First-principles data

Compound	Symmetry	Case	Functional	Remark	Result
gas-phase dissociative electron attachment e⁻ + CuCp(NMe3) → CuCp⁻ + NMe3	-	-	B2GP-PLYP-D3(BJ)//ωB97X-D3(BJ)	not checked against measurements; a structure keeps a stray imaginary mode	0 K thermochemical threshold energy 0.88 eV
amorphous HfO2 with 6.7 OH per nm²	-	HfCl4 adsorbed on a full inhibitor layer of butylphosphonic acid (bound by BuPO3H2 + OH* → PC4H10O3* + H2O; 3.3 per nm²), 1.19 nm² cell, gas at 10 Pa	transition-state theory on rev-vdW-DF2//r2SCAN+rVV10	not checked against measurements; it binds more strongly between the inhibitors; one patch of a glass that a learned potential made; rates may be too high at low temperature; with estimated vibrations	log10 of the equilibrium fractional coverage by the intact molecule at 250 °C, ignoring reactions -4.9
α-Al2O3	R-3c	Ta atom occupying an Al lattice site, q = +2, n_def = 1 × 10²⁰ cm⁻³, no scattering by free carriers	PBEsol (partly with r2SCAN force constants) + T-matrix and Boltzmann transport	the same calculation in r2SCAN missed its lab check on dopants that give free carriers; the defect's scattering is probably a little low	average phonon-defect scattering rate at 2 THz 6.8 ns⁻¹; average phonon-defect scattering rate at 3 THz 260 ns⁻¹; average phonon-defect scattering rate at 4 THz 290 ns⁻¹; average phonon-defect scattering rate at 6 THz 100 ns⁻¹; average phonon-defect scattering rate at 8 THz 140 ns⁻¹; average phonon-defect scattering rate at 12 THz 180 ns⁻¹
tetragonal P4mm PbTiO3(001) slab between two Ni-terminated NiAl(001) contacts held at the same potential	-	17-cation-layer film, PbO termination, CsCl-structured NiAl strained to the film lattice, abrupt monodomain model	r2SCAN+rVV10	not checked against measurements	out-of-plane polarization at the film center normalized to the bulk value 91 %
the reaction AlH2I* → AlHI* + H* on Al/Co-terminated CoAl(110)	-	-	optB88-vdW//rev-vdW-DF2	this method puts whole depositions too far uphill	reaction energy with each species adsorbed separately -0.21 eV
polar orthorhombic (Pca21) ZrO2 with Al on 3.12% of the cation sites and Ta on 3.12% of the cation sites	-	stress-free, one quasi-random Zr30AlTaO64 cell	r2SCAN+rVV10	-	volume per cation 33.67 Å³; mean polar displacement of the anions from their fluorite sites 0.271 Å
second transition state in the aqueous cleavage of the Si-O bond of Si(CH3)2F-OSiH3 (a cluster model of a low-k organosilicate) by acid hydrolysis with H3O⁺	-	3 further explicit waters, etchant at 1 mol/L, associative path; at this point: Si-O breaks	ωB97M-V/SMD//B3LYP-D4	a structure keeps a stray imaginary mode	Wiberg bond index (WBI) for the Si-O bond to the departing group 0.19; central Si atomic charge (IAO) 1.73 e; leaving O atom charge (IAO) -0.87 e
dissociation of surface-bound cyclo[CCHCHCHCH] into cyclo[CCCHCHCH]* and H* on CoSi2(111) terminated by Si	-	-	RPBE//rev-vdW-DF2	not checked against measurements	reaction energy with each species adsorbed separately 0.18 eV
α-cristobalite SiO2(101) with 4.9 single silanols per nm²	-	surface O atom (bonded to H and Si, and to Zr of the adsorbate; level with the adsorbate-free surface's top heavy atom) beside intact adsorbed ZrI4, coverage 0.61 per nm²	r2SCAN+rVV10	-	length of the O–H bond 0.98 Å; length of the O–Si bond 1.67 Å; d(O–Zr_ads) 2.35 Å
RuAl	Pm-3m	self-supporting film (orientation (110), thickness 2.32 nm), conduction along [1-10] at 300 K, 11 atomic planes thick	r2SCAN	not checked against measurements; magnetic here, unlike the bulk, perhaps spuriously; functionals differ widely on its moments	ballistic conductance per width G/W at -0.2 eV relative to the Fermi level 30.8 G₀/nm; ballistic conductance per width G/W at -0.1 eV relative to the Fermi level 29.0 G₀/nm; ballistic conductance per width G/W at +0.1 eV relative to the Fermi level 25.6 G₀/nm; ballistic conductance per width G/W at +0.2 eV relative to the Fermi level 22.2 G₀/nm
the gas-phase reaction MnI(CO)5 → Mn(CO)5 + I	-	-	a collision-limit estimate on r2SCAN-D4//PBE0-D3(BJ)	not checked against measurements	log10(k∞,max/s⁻¹) at 200 °C -5.5; log10(k∞,max/s⁻¹) at 300 °C -1.6; log10(k∞,max/s⁻¹) at 400 °C 1.2
an O vacancy in a stack of monoclinic HfO2(010) between TiN(001) electrodes	-	6.5 Å from the electrode's outer plane at interface 1, in the monoclinic HfO2, at a site bonded to 3 Hf, 9.4×10¹³ per cm²	LAK	one site in one model	charge state of the defect when the electrode sets the Fermi level 0.00 e; number of electrons transferred from the defect to the electrode (Bader) 0.00
β-Si3N4(0001) with 6.0 OH and 6.0 NH per nm²	-	inhibitor layer of bis(dimethylamino)dimethylsilane (bound by SiMe2(NMe2)2 + H* → SiC4H12N* + C2H7N), 1.50 nm² cell, 0.7 molecules per nm²	r2SCAN+rVV10	the slab has a lower form	fraction of the surface shadowed by the molecules' van der Waals spheres 0.29; diameter of the largest gap in the layer 7.3 Å; mean top-atom height of the adsorbed molecules above the surface 3.6 Å
Σ27 (552)[1-10] symmetric tilt grain boundary in CsCl-type RhAl	-	-	PBEsol + Landauer transport	the same calculation in r2SCAN missed its lab check on pure metals' clean boundaries	area-specific resistance 3.37 fΩ m²; 1 − T̄ (T̄ = mean electron transmission probability) 59.1 %; specific Landauer conductance (per unit area) 0.1754 ×10¹⁵ S/m²
Hf(CH2)(CH3) on Hf/N-terminated HfN(100)	-	-	optB88-vdW//rev-vdW-DF2	the same calculation in rev-vdW-DF2 missed its lab check	formation energy relative to Hf(s), CH4(g) and H2(g) 0.92 eV
Si-I	-	Os interstitial, charge 0, spin 1, about Td symmetry, nucleus: Si with 4 Si at 2.36 Å, 6.08 Å from the atom with the most spin, mean of 24 alike	HSE06	the isotropic part lacks core polarization	Fermi-contact hyperfine coupling a for silicon-29 -1.34 MHz; ²⁹Si anisotropic HFCC A_aniso (A∥ = A_iso + 2A_aniso) -0.30 MHz
Ru	P6_3/mmc	Mn on a lattice site	RPBE	it's magnetic in only some functionals	local magnetic moment of the Mn defect atom, positive when parallel to the cell's total moment 2.36 Bohr magnetons
MgF2	P42/mnm	cleavage on the (001) plane, rutile-type structure, cut between atomic planes 1.52 Å apart, with Mg and F outermost on both sides	r2SCAN	-	traction at a rigid opening displacement of 1.05 Å 14.8 GPa; traction at a rigid opening displacement of 1.4 Å 9.91 GPa; traction at a rigid opening displacement of 1.9 Å 5.40 GPa; traction at a rigid opening displacement of 2.6 Å 1.96 GPa; traction at a rigid opening displacement of 3.6 Å 0.46 GPa
a-In-Ga-O (cation ratio In:Ga = 1:5)	-	Ga atom (bonded to 4 O; 3.94 Å from the defect) at interstitial H (charge -1; as H on metal; nearest metals Ga at 1.6 Å, In at 2.5 Å, Ga at 3.0 Å, Ga at 3.2 Å and Ga at 3.5 Å)	LAK on r2SCAN geometries	such values missed their lab check; a learned potential made the glass; usually not the lowest form at this charge; the sign means little, as η is near 1	⁷¹Ga quadrupole coupling C_Q (eQV_zz/h) 14.5 MHz
CH3C(O)CHC(CH2)O* on Si-precovered Rh(111), 15.9 Si nm⁻²	-	lateral cell area: 1.57 nm²	RPBE//rev-vdW-DF2	the same calculation in rev-vdW-DF2 missed its lab check on clean surfaces	formation energy E_f with respect to gaseous CH4, H2O and H2 6.71 eV
sinoite (Si2N2O)	-	O vacancy next to the O vacancy, charge -1, spin 1/2, about Cs symmetry, nucleus: N with 3 Si at 1.72 to 1.83 Å, 1.83 Å from the atom with the most spin, mean of 2 alike	HSE06	-	¹⁴N HFC principal value A_ii (lowest in magnitude) 15.2 MHz; ¹⁴N HFC principal value A_ii (second largest in magnitude) 15.4 MHz; A(¹⁴N) principal value (largest in magnitude) 17.8 MHz; core-polarization contribution to the ¹⁴N isotropic hyperfine coupling constant -0.50 MHz
bare C54-TiSi2(001)	-	Al atom (bonded to 3 C, and to Si and Ti of the surface) of intact adsorbed AlEt3, coverage 0.64 per nm²	r2SCAN ΔSCF on r2SCAN+rVV10 geometries	its lab check passed, but had no case like this; the thin slab distorts; the surface is metastable, as it has a lower form; its calibration, in a metal, may not carry over	binding energy E_b of the aluminum 2p3/2 level with respect to the Fermi energy after calibration to one experimental line 72.39 eV
pristine W(110)	-	ordered monolayer of the thiol C8H18S (R-SH → RS* + ½ H2, R = octyl), molecular coverage 3.54 nm⁻², 1 per periodic cell	BEEF-vdW on rev-vdW-DF2 geometries	not checked against measurements	reaction energy per molecule relative to the uncoated surface and gas-phase molecules (negative = favorable) -2.61 eV; Φ_bare 5.06 eV
ZnF2(110) with an extra ZnF2 formula unit	-	reaction Zn(CH3)* + F* → ZnF(CH3)(g) at the added Zn atom (originally bonded to 5 F), A = 1.65 nm² per surface cell	HSE06-D3(BJ)//r2SCAN+rVV10	not checked against measurements	etch product desorption energy 1.60 eV